First-principles data

transition-state theory on rev-vdW-DF2//r2SCAN+rVV10 run on a-Si3N4 surface bearing 4.3 NH2 groups and 4.3 NH groups per nm², reaction N-H* + HfI4 → N-HfI3* + HI, at a gas pressure of 10 Pa, in a 1.16 nm² simulation cell (remark: not checked against measurements; its edge-sharing tetrahedra may be unusually reactive; one patch of a glass that a learned potential made; other bonds change too; the adsorbed by-product has given its proton to another atom; the slab has a lower form) finished: Arrhenius activation energy for product desorption into the gas phase at 250 °C = 0.74 eV, log10[k_des(product) (s⁻¹)] at 250 °C = 8.7
transition-state theory on r2SCAN+rVV10 run on amorphous SiO2 with 4.1×10¹⁴ OH/cm², reaction [C4H7O2]* + HfCl4 → Cl* + [C4H7O2]HfCl3 at a full inhibitor layer of butanoic acid (bound by nPrCOOH + OH* → C4H7O2* + H2O; 3.4 per nm²), at a gas pressure of 10 Pa, in a 1.45 nm² simulation cell (remark: not checked against measurements; one patch of a glass that a learned potential made; the separated products may be too high; the slab has a lower form; with estimated vibrations) finished: Arrhenius activation energy for product desorption into the gas phase at 250 °C = 1.69 eV, log10 of the frequency factor for desorption of the gaseous product in s⁻¹ at 250 °C = 20.0, log10[k_des(product) (s⁻¹)] at 250 °C = 3.8
transition-state theory on r2SCAN+rVV10 run on amorphous TiO2 with 4.1 OH per nm², reaction O-H* + Hf(NO3)4 → O-Hf(NO3)3* + HNO3, 1.46 nm² cell, gas at 10 Pa (remark: not checked against measurements; one patch of a glass that a learned potential made) finished: Arrhenius activation energy for product desorption into the gas phase at 250 °C = 0.90 eV, log10 of the frequency factor for desorption of the gaseous product in s⁻¹ at 250 °C = 18.2, log10[k_des(product) (s⁻¹)] at 250 °C = 9.6
transition-state theory on r2SCAN+rVV10 run on amorphous Ta2O5 with 4.7×10¹⁴ OH/cm², reaction C4H12NOSi* + H2O → C4H13NOSi + OH* at a full inhibitor layer of bis(dimethylamino)dimethylsilane (bound by SiMe2(NMe2)2 + H* → SiC4H12N* + C2H7N; 3.1 per nm²), at a gas pressure of 10 Pa, in a 1.27 nm² simulation cell (remark: this method missed its lab check on layers' densities and losses; one patch of a glass that a learned potential made; the slab has a lower form) finished: Arrhenius activation energy for product desorption into the gas phase at 250 °C = 0.59 eV, log10 of the frequency factor for desorption of the gaseous product in s⁻¹ at 250 °C = 18.1, log10[k_des(product) (s⁻¹)] at 250 °C = 12.3